With DFT-HSE06, we obtain for ordered HgSn$_2$Se$_{2.5}$Te$_{0.5}$ (space group #156) a calculated band gap of 0.0 eV. Calculations on ordered Si$_{0.5}$Ge$_{0.5}$ (space group #38) (applied [100]–[001] shear of +4.5%) with revTPSS (remark: doubtful: the gap is so narrow that the bands may be crossed or inverted) yield a calculated band gap of 0.1 eV. When Si0.5Ge0.5 (alloy, amorphous) is measured, the optical gap is 1.43 eV (film, hydrogenated a-Si,Ge:H, about 50 at.% Ge, magnetron sputtered, Tauc plot). With DFT-r2SCAN, we obtain for BaCuSn$_3$ (space group #107) ((100) plane strained biaxially by -0.5%) a calculated band gap of 0.0 eV. Calculations on ordered AlP$_{0.5}$Sb$_{0.5}$ (space group #26) (uniaxially strained by +2.4% along [001]) with DFT-HSE06 yield a calculated band gap of 1.5 eV. With DFT-PBEsol, we obtain for Fr$_2$PI$_5$ (space group #107) a calculated band gap of 1.7 eV. With r2SCAN0, we obtain for NaAgS (space group P4/nmm) a calculated band gap of 2.3 eV. With DFT-HSE06, we obtain for YScN$_2$ (space group #59) (+1.5% biaxial (001) strain at constant perpendicular cell length) a calculated band gap of 1.0 eV. Calculations on ordered Mg$_{0.4}$Hg$_{0.6}$Se$_{0.6}$Te$_{0.4}$ (space group #160) ((0001) plane strained biaxially by +1.5%) with r2SCAN+SOC yield a calculated band gap of 0.0 eV. Calculations on Cd2Hg2SeS2Te (space group Pm) (+1% uniaxial strain along [010]) with DFT-r2SCAN yield a calculated band gap of 0.1 eV. Calculations on Ga$_2$AlNAs$_2$ (space group #156) (with the lattice vectors of In$_2$AlNAs$_2$) with DFT-HSE06 yield a calculated band gap of 0.0 eV. Calculations on CaPtPb$_2$O$_6$ (space group #65) (uniaxially strained by +4.5% along [100]) with DFT-HSE06 yield a calculated band gap of 0.0 eV. With RS-DDH, we obtain for ScIn$_4$GaN$_6$ (space group #12) a calculated band gap of 1.4 eV.